Simulation summary

compound  space group  method  calculated energy gap [eV]
SeS  C2  sX-LDA  2.03